Computed values

HSE06 on r2SCAN geometries run on amorphous InGaZnO4 of low density (5.24 g/cm³), O atom (bonded to 1 Ga and 2 Zn at 1.83 to 2.01 Å), defect-free, quenched sample 5 (remark: such values missed their lab check; a learned potential made the glass) finished: NQCC C_Q for ¹⁷O = -4.74 MHz